r²SCAN run on zirconium iron silicide Zr4Fe4Si7 (space group I4/mmm), (210) face, terminated by ZrSi2 over Si finished: half the trace of the surface stress tensor (tensile positive) = 1.0 N/m
r²SCAN run on Ti2GeSi (space group P2_1/m), (100) face, terminated by TiSi over Ge finished: half the trace of the surface stress tensor (tensile positive) = 1.5 N/m
r²SCAN run on uranium palladium germanide UPdGe (space group Pnma), (101) face, terminated by PdGe over U2PdGe finished: half the trace of the surface stress tensor (tensile positive) = 1.5 N/m
r2SCAN+U run on aluminum tungsten oxide AlWO4 (space group Cmmm), (111) face, terminated by 2 O over AlW finished: half the trace of the surface stress tensor (tensile positive) = 2.1 N/m
r²SCAN run on VRhZn (space group P4/nmm), (001) surface, ending in Zn over Rh finished: half the trace of the surface stress tensor (tensile positive) = 2.1 N/m
r²SCAN run on TiRu4Al3 (space group I4/mmm), (101) surface, ending in half a plane of Al over Ru, Al, Ru and Ti finished: half the trace of the surface stress tensor (tensile positive) = 2.2 N/m
r²SCAN run on intermetallic BaZn2Al2 (space group I4/mmm), (101) face, terminated by Zn over Al finished: half the trace of the surface stress tensor (tensile positive) = 0.0 N/m
r²SCAN run on caesium perrhenate (CsReO4) (space group Pnma), (001) face, terminated by 2 O over Cs finished: half the trace of the surface stress tensor (tensile positive) = 0.2 N/m
r²SCAN run on bismuth iron oxide BiFeO4 (space group I4_1md), (110) face, terminated by 2 O over BiFe finished: half the trace of the surface stress tensor (tensile positive) = 1.5 N/m
r²SCAN run on strontium tantalum oxide Sr5Ta4O15 (space group P-3c1), (0001) face, terminated by Sr over 3 O finished: half the trace of the surface stress tensor (tensile positive) = -0.8 N/m
r²SCAN run on sodium lutetium sulfide (NaLuS2) (space group R-3m), (10-11) face, terminated by half a layer of Na over S finished: half the trace of the surface stress tensor (tensile positive) = 0.2 N/m
r2SCAN+U run on vanadium trioxide (V2O3) (space group C2/c), (100) face, terminated by O over V finished: half the trace of the surface stress tensor (tensile positive) = 1.8 N/m
r²SCAN run on intermetallic Th2Pd2In (space group P4/mbm), (100) face, terminated by half a layer of In over Pd finished: half the trace of the surface stress tensor (tensile positive) = 1.1 N/m
r2SCAN+rVV10 run on Ba10Bi4O3 (space group I4/mmm), (103) surface, ending in half a plane of Ba over BaO finished: half the trace of the surface stress tensor (tensile positive) = 0.4 N/m
r²SCAN run on SrSc4O6 (space group Cmcm), (001) surface, ending in half a plane of SrO over O finished: half the trace of the surface stress tensor (tensile positive) = 0.5 N/m
r²SCAN run on intermetallic BaPtCd2 (space group Cmcm), (010) face, terminated by Ba over 2 Cd finished: half the trace of the surface stress tensor (tensile positive) = 0.6 N/m
r²SCAN run on HfRh4Zn2Si (space group P4/mmm), (001) surface, ending in half a plane of ZnSi over 2 Rh finished: half the trace of the surface stress tensor (tensile positive) = 1.3 N/m
r²SCAN run on MgSi16O32 (space group P2/m), (110) face, terminated by Si (out of Si2O3) over SiO3 (out of Si2O3) and O finished: half the trace of the surface stress tensor (tensile positive) = 1.1 N/m
r²SCAN run on TaGa2 (space group Cmcm), (001) surface, ending in half a plane of TaGa2 over TaGa2 finished: half the trace of the surface stress tensor (tensile positive) = 1.4 N/m
r²SCAN run on EuPd2Si2 (space group I4/mmm), (001) surface, ending in half a plane of Eu over Si finished: half the trace of the surface stress tensor (tensile positive) = 0.5 N/m
r²SCAN run on SrRuO3 (space group C2221), (010) surface, ending in half a plane of Sr2O2 over 2 O finished: half the trace of the surface stress tensor (tensile positive) = 0.0 N/m
r²SCAN run on europium germanide Eu2Ge (space group Pnma), (100) face, terminated by Eu over Eu finished: half the trace of the surface stress tensor (tensile positive) = 1.1 N/m
r²SCAN run on barium ruthenium germanide BaRu2Ge2 (space group Fddd), (111) face, terminated by Ba over Ge finished: half the trace of the surface stress tensor (tensile positive) = 1.1 N/m
r²SCAN run on CuRhSiS4 (space group Imma), (101) face, terminated by half a layer of Si over Cu finished: half the trace of the surface stress tensor (tensile positive) = -0.1 N/m